{"compound": "H-decorated N vacancy close to the interface of Si3N4 on Si(001)", "system": "Si side of interface 1, d = 0.1 Å", "method": "HISS", "remark": "one site in one model; includes a wider rearrangement of the stack; the same calculation in HSE06 missed its lab check", "transition level above valence band of Si (+2/+1) [eV]": 0.05, "transition level above valence band of Si (+1/0) [eV]": 0.11}
{"compound": "Si dangling bond (O_3≡Si•) near the nitrided SiO2/Si(001) interface", "system": "5.9 Å deep in a-SiO2, measured from interface 1", "method": "HSE06", "remark": "one site in one model; this method missed its lab check", "transition level above valence band of Si (+1/0) [eV]": 0.18}
{"compound": "Si dangling bond back-bonded to three Si atoms near the HfO2/Si(001) interface", "system": "0.7 Å inside the Si from interface 2, where its bottom (001) surface meets HfO2", "method": "HSE06", "remark": "one site in one model; one charge is only metastable; this method failed its lab check", "transition level above valence band of Si (+1/0) [eV]": -0.11}
{"compound": "interstitial H near the interfaces of the HfO2/SiO2 stack on Si(001)", "system": "6.5 Å into Si from interface 1, upper Si(001)/SiO2 interface, 2 Si bonds at q = +1, 1 Si bonds at q = -1", "method": "HISS", "remark": "one site in one model; a metastable level in HSE06; the same calculation in HSE06 missed its lab check", "transition level above valence band of Si (0/-1) [eV]": 0.97}
{"compound": "interstitial H near the interfaces of the Hf0.5Zr0.5O2/SiO2 stack on Si(001)", "system": "0.3 Å into the amorphous SiO2 from interface 4, the lower (001) face of Si against SiO2, bonded to 1 O at charge +1, bonded to 1 Si at charge -1", "method": "HISS", "remark": "one site in one model; one charge is only metastable; the same calculation in HSE06 missed its lab check", "transition level above valence band of Si (+1/0) [eV]": 1.60}
{"compound": "regular Si-Si bond with added H near the interface of Si4O5N2 on Si(001)", "system": "Si side of interface 1, d = 1.0 Å", "method": "r2SCAN", "remark": "one site in one model; one charge is only metastable; the defect moves or rebonds away from this site; the same calculation in HSE06 missed its lab check", "transition level above valence band of Si (0/-1) [eV]": 1.00}